{"compound": "Fe3CoB2", "space_group": "Fmm2", "method": "r²SCAN", "density of states within about 0.2 eV of the Fermi energy [states/eV per atom]": 0.531, "DOS spin polarization near EF [%]": -57.97, "maximum spin magnetic moment on a single atom [μ_B]": 2.497}